First-principles data

Q: What does PBE0-D3(BJ) give for the gas-phase reaction BiH2(CF3) → BiH + CHF3 (remark: not checked against measurements; spin-orbit coupling is treated only roughly)?
A: The reaction enthalpy at 298 K is -31.4 kJ/mol and the reaction entropy at 298 K and 1 bar is 124 J/(mol K).

Q: What does PBE0-D3(BJ)//ωB97X-D3(BJ) give for the gas-phase ligand exchange Cu(acac)2 + AlH(CH3)2 → CuH(acac) + Al(acac)(CH3)2 (acac: acetylacetonate) (remark: not checked against measurements)?
A: The reaction enthalpy at 298 K is -108.3 kJ/mol.

Task: estimate the r2SCAN-D4//ωB97X-D3(BJ) result for the gas-phase reaction Ru(chd)(CO)2 + HOSiH2OSiH2OH → RuH(OSiH2OSiH2OH)(chd)(CO)2 (second reactant: a molecular model of a pair of neighbouring silanols; surface modeled: silica; chd: 1,3-cyclohexadiene) (remark: not checked against measurements; the new group bends back onto the metal, which a surface may not allow).
Answer: reaction enthalpy at 298 K -57.0 kJ/mol

Task: estimate the optB88-vdW//PBE0-D3(BJ) result for the gas-phase reaction Hacac → CH3C(OH)CHCO + CH3 (Hacac: acetylacetone (enol)).
Answer: reaction enthalpy at 298 K 359.6 kJ/mol

Q: What does r2SCAN-D4//PBE0-D3(BJ) give for the gas-phase reaction PH2(NEt2) → PH + HNEt2 (remark: not checked against measurements)?
A: The reaction enthalpy at 298 K is 194.0 kJ/mol.

Task: estimate the optB88-vdW//PBE0-D3(BJ) result for the gas-phase reaction Ni(Me-amd)2 → Ni(Me-amd)(CH3) + CH3NCNCH3 (Me-amd: N,N'-dimethylacetamidinate) (remark: not checked against measurements; a ground state's spin is unsure).
Answer: reaction enthalpy at 298 K 265.9 kJ/mol

Q: What does r2SCAN-D4//ωB97X-D3(BJ) give for the ligand redistribution NbCl5(g) + Si2H6(g) → NbHCl4(g) + SiH3SiH2Cl(g) (remark: not checked against measurements)?
A: The reaction enthalpy at 298 K is 28.1 kJ/mol.

Q: What does rev-vdW-DF2//PBE0-D3(BJ) give for the gas-phase reaction W((CH3)3CN)2(N(CH3)2)2 → W((CH3)3CN)2(CH3NCH2) + HN(CH3)2 (remark: not checked against measurements; a species has a lower, rearranged form)?
A: The reaction enthalpy at 298 K is 254.8 kJ/mol.

Q: What does ωB97M(2)//PBE0-D3(BJ) give for the gas-phase reaction PH2(SiH3) → PH + SiH4 (remark: not checked against measurements)?
A: The reaction enthalpy at 298 K is 235.4 kJ/mol.

Q: What does ωB97M-V//PBE0-D3(BJ) give for the gas-phase reaction Ti(C5Me5)(OMe)3 + NH3 → Ti(C5Me5)(NH2)(OMe)2 + MeOH (remark: not checked against measurements)?
A: The reaction enthalpy at 298 K is 61.3 kJ/mol, the Gibbs energy of reaction at 298 K and 1 bar is 56 kJ/mol, the Gibbs energy of reaction at 500 K and 1 bar is 51 kJ/mol and the Gibbs energy of reaction at 700 K and 1 bar is 45 kJ/mol.

Task: estimate the ωB97M-V//ωB97X-D3(BJ) result for the ligand redistribution Nb(CH3)3Cl2(g) + Si2H6(g) → NbH(CH3)2Cl2(g) + CH3SiH2SiH3(g) (remark: not checked against measurements).
Answer: reaction enthalpy at 298 K -8.4 kJ/mol, Gibbs energy of reaction at 100 °C and 1 bar -16.7 kJ/mol, Gibbs energy of reaction at 200 °C and 1 bar -19.2 kJ/mol, Gibbs energy of reaction at 300 °C and 1 bar -21.7 kJ/mol and Gibbs energy of reaction at 400 °C and 1 bar -24.2 kJ/mol

Task: estimate the CCSD(T)//PBE0-D3(BJ) result for the gas-phase reaction Al(dmap)Cl2 → Al(dmap)Cl + Cl (dmap: 1-dimethylamino-2-propoxide) (remark: not checked against measurements).
Answer: reaction enthalpy at 298 K 522.2 kJ/mol

Task: estimate the PW6B95-D3(BJ)//ωB97X-D3(BJ) result for the gas-phase abstraction Ir(EtCp)(cod) + OH → Ir(cyclo[C(CHCH3)CHCHCHCH])(cod) + H2O (cod: 1,5-cyclooctadiene) (remark: the same calculation in ωB97M-V missed its lab check on transition metals' reaction enthalpies).
Answer: reaction enthalpy at 298 K -121.0 kJ/mol

Task: estimate the PBE0-D3(BJ) result for the gas-phase reaction Rh(CH2CHCHCH2)Cp → Rh(CH2CHCHCH)Cp + H (remark: not checked against measurements).
Answer: reaction enthalpy at 298 K 397.0 kJ/mol and reaction entropy at 298 K and 1 bar 136 J/(mol K)

Task: estimate the PW6B95-D3(BJ)//ωB97X-D3(BJ) result for the homogeneous gas reaction SiCl4 + SiH2 → SiH2ClSiCl3 (bond insertion).
Answer: reaction enthalpy at 298 K -232.4 kJ/mol

Q: What does r2SCAN-D4//PBE0-D3(BJ) give for the gas-phase reaction WO2HF → WO2 + HF (remark: not checked against measurements)?
A: The reaction enthalpy at 298 K is 390.2 kJ/mol.